DFT results

C at a subsurface interstitial site of Al-terminated RuAl(100), 1.4 C nm⁻², minimum-energy site for 2.15 Å ≤ depth ≤ 4.3 Å | rev-vdW-DF2 (remark: this method missed its lab check on pure metals) | energy of absorption of carbon with respect to gaseous CH4 minus 2 H2 (negative when exothermic) 2.30 eV | ΔE relative to on-surface C -0.14 eV
interstitial hydrogen just below the tungsten (110) surface, 1.8 H nm⁻², minimum-energy site for 2.15 Å ≤ depth ≤ 4.3 Å | r2SCAN+rVV10 on rescaled rev-vdW-DF2 geometries (remark: the same calculation in rev-vdW-DF2 missed its lab check on pure metals) | dissociative absorption energy of gaseous H2 per H atom (negative for exothermic uptake) 0.92 eV | ΔE relative to on-surface H 1.76 eV
subsurface interstitial B under the Ru/Si-terminated CsCl-type RuSi(110) surface, 1.4 B nm⁻², minimum-energy site for 2.15 Å ≤ depth ≤ 4.3 Å | BEEF-vdW on rescaled rev-vdW-DF2 geometries (remark: the same calculation in rev-vdW-DF2 missed its lab check on pure metals) | energy of absorption per B atom from BH3 gas with release of 3/2 H2 gas (negative if exothermic) 0.85 eV | ΔE relative to on-surface B 0.72 eV
interstitial hydrogen just below the aluminum (111) surface, H: 2.0 at./nm², strongest-binding site ≤ 2.15 Å deep | rev-vdW-DF2 (remark: this method missed its lab check on pure metals) | dissociative absorption energy of gaseous H2 per H atom (negative for exothermic uptake) 0.63 eV | ΔE relative to on-surface H 0.40 eV
interstitial fluorine just below the platinum (111) surface, F: 2.1 at./nm², strongest-binding site ≤ 2.15 Å deep | rev-vdW-DF2 (remark: this method missed its lab check on pure metals; metastable, as a structure with a displaced host atom lies lower) | energy change on inserting one F atom into the solid from gaseous HF with evolution of ½ H2 gas (negative if energy is released) 4.61 eV | ΔE relative to on-surface F 3.91 eV
interstitial hydrogen just below the ruthenium (0001) surface, 1.7 H nm⁻², minimum-energy site for 2.15 Å ≤ depth ≤ 4.3 Å | r2SCAN+rVV10 on rescaled rev-vdW-DF2 geometries (remark: the same calculation in rev-vdW-DF2 missed its lab check on pure metals) | dissociative absorption energy of gaseous H2 per H atom (negative for exothermic uptake) 0.34 eV | ΔE relative to on-surface H 1.04 eV
interstitially dissolved F in the subsurface region of NiSi(111) terminated by Ni and Si, axes b < a < c, 1.3 F atoms/nm², most stable site up to 2.15 Å deep | RPBE on rescaled rev-vdW-DF2 geometries (remark: the same calculation in rev-vdW-DF2 missed its lab check on pure metals; a host atom moved far off its site; metastable, as a structure with a displaced host atom lies lower) | energy change on inserting one F atom into the solid from gaseous HF with evolution of ½ H2 gas (negative if energy is released) 2.08 eV | ΔE relative to on-surface F 3.68 eV
interstitially dissolved C in the subsurface region of NiAl(110) terminated by Al and Ni, C: 1.4 at./nm², strongest-binding site ≤ 2.15 Å deep | rev-vdW-DF2 (remark: this method missed its lab check on pure metals) | energy of absorption of carbon with respect to gaseous CH4 minus 2 H2 (negative when exothermic) 2.89 eV | ΔE relative to on-surface C 0.85 eV
subsurface interstitial F under the Al-terminated γ-TiAl(110) surface, indices of the four-atom cell, 1.5 F atoms/nm², most stable site 2.15 to 5 Å deep | rev-vdW-DF2 (remark: this method missed its lab check on pure metals) | energy change on inserting one F atom into the solid from gaseous HF with evolution of ½ H2 gas (negative if energy is released) 0.86 eV | ΔE relative to on-surface F 2.43 eV
interstitial hydrogen just below the rhodium (100) surface, 1.7 H nm⁻², minimum-energy site for 2.15 Å ≤ depth ≤ 4.3 Å | rev-vdW-DF2 (remark: this method missed its lab check on pure metals) | dissociative absorption energy of gaseous H2 per H atom (negative for exothermic uptake) 0.29 eV | ΔE relative to on-surface H 0.82 eV
interstitial nitrogen just below the copper (111) surface, 2.0 N nm⁻², minimum-energy site for 2.15 Å ≤ depth ≤ 4.3 Å | BEEF-vdW on rescaled rev-vdW-DF2 geometries (remark: the same calculation in rev-vdW-DF2 missed its lab check on pure metals) | energy of absorption per N atom from NH3 gas with release of 3/2 H2 gas (negative if exothermic) 2.93 eV | ΔE relative to on-surface N 0.54 eV
interstitially dissolved O in the subsurface region of Al3Sc(111) terminated by Al and Sc, O: 1.1 at./nm², strongest-binding site ≤ 2.15 Å deep | RPBE on rescaled rev-vdW-DF2 geometries (remark: the same calculation in rev-vdW-DF2 missed its lab check on pure metals) | O absorption energy relative to H2O(g) − H2(g) (negative if exothermic) -0.52 eV | ΔE relative to on-surface O 1.29 eV
C at a subsurface interstitial site of Si-terminated NiSi2(111), C: 2.0 at./nm², strongest-binding site ≤ 2.58 Å deep | r2SCAN+rVV10 on rescaled rev-vdW-DF2 geometries (remark: the same calculation in rev-vdW-DF2 missed its lab check on pure metals) | energy of absorption of carbon with respect to gaseous CH4 minus 2 H2 (negative when exothermic) 4.24 eV | ΔE relative to on-surface C 0.61 eV
O at a subsurface interstitial site of Si-terminated CoSi2(111), O: 2.0 at./nm², strongest-binding site ≤ 2.58 Å deep | RPBE on rescaled rev-vdW-DF2 geometries (remark: the same calculation in rev-vdW-DF2 missed its lab check on pure metals; the thin clean slab is slightly more stable with its upper planes slid) | O absorption energy relative to H2O(g) − H2(g) (negative if exothermic) 1.72 eV | ΔE relative to on-surface O 1.56 eV
interstitial H atom beneath the tetragonal MoSi2(112) surface with Si termination, H: 1.2 at./nm², strongest-binding site ≤ 2.15 Å deep | rev-vdW-DF2 (remark: this method missed its lab check on pure metals) | dissociative absorption energy of gaseous H2 per H atom (negative for exothermic uptake) 0.68 eV | ΔE relative to on-surface H 1.22 eV
N at a subsurface interstitial site of Si-terminated IrSi(011), axes b < a < c, 1.3 N atoms/nm², most stable site up to 2.15 Å deep | BEEF-vdW on rescaled rev-vdW-DF2 geometries (remark: the same calculation in rev-vdW-DF2 missed its lab check on pure metals) | energy of absorption per N atom from NH3 gas with release of 3/2 H2 gas (negative if exothermic) 2.95 eV | ΔE relative to on-surface N 1.32 eV
interstitial O atom beneath the tetragonal WSi2(112) surface with Si termination, O: 1.2 at./nm², strongest-binding site ≤ 2.15 Å deep | BEEF-vdW on rescaled rev-vdW-DF2 geometries (remark: the same calculation in rev-vdW-DF2 missed its lab check on pure metals; a host atom moved far off its site) | O absorption energy relative to H2O(g) − H2(g) (negative if exothermic) 1.91 eV | ΔE relative to on-surface O 2.86 eV
subsurface interstitial C under the Si-terminated Mo3Si(110) surface, 1.5 C atoms/nm², most stable site up to 2.15 Å deep | rev-vdW-DF2 (remark: this method missed its lab check on pure metals) | energy of absorption of carbon with respect to gaseous CH4 minus 2 H2 (negative when exothermic) 2.45 eV | ΔE relative to on-surface C 0.06 eV
atomic sulfur incorporated interstitially just below the Si-terminated (111) facet of C54 TiSi2, axes a < b < c, 1.5 S atoms/nm², most stable site up to 2.15 Å deep | r2SCAN+rVV10 on rescaled rev-vdW-DF2 geometries (remark: the same calculation in rev-vdW-DF2 missed its lab check on pure metals; the clean surface is partly reconstructed; a host atom moved far off its site; metastable, as a structure with a displaced host atom lies lower) | S absorption energy relative to H2S(g) − H2(g) (negative if exothermic) 2.02 eV | ΔE relative to on-surface S 3.35 eV
interstitially dissolved F in the subsurface region of CoAl(110) terminated by Al and Co, F: 1.5 at./nm², strongest-binding site ≤ 2.15 Å deep | rev-vdW-DF2 (remark: this method missed its lab check on pure metals) | energy change on inserting one F atom into the solid from gaseous HF with evolution of ½ H2 gas (negative if energy is released) 2.99 eV | ΔE relative to on-surface F 3.90 eV
interstitial boron in the subsurface region of stepped Mo(321), 1.8 B nm⁻², minimum-energy site for 2.15 Å ≤ depth ≤ 4.3 Å | RPBE on rescaled rev-vdW-DF2 geometries (remark: the same calculation in rev-vdW-DF2 missed its lab check on pure metals) | energy of absorption per B atom from BH3 gas with release of 3/2 H2 gas (negative if exothermic) 0.55 eV | ΔE relative to on-surface B 1.56 eV
interstitial nitrogen in the subsurface region of stepped Ir(211), N: 1.4 at./nm², strongest-binding site ≤ 2.15 Å deep | RPBE on rescaled rev-vdW-DF2 geometries (remark: the same calculation in rev-vdW-DF2 missed its lab check on pure metals) | energy of absorption per N atom from NH3 gas with release of 3/2 H2 gas (negative if exothermic) 2.82 eV | ΔE relative to on-surface N 2.34 eV
subsurface interstitial H under the ferromagnetic Ni(111) surface, 2.1 H atoms/nm², most stable site 2.15 to 4.3 Å deep | rev-vdW-DF2 (remark: this method missed its lab check on pure metals) | dissociative absorption energy of gaseous H2 per H atom (negative for exothermic uptake) 0.17 eV | ΔE relative to on-surface H 0.71 eV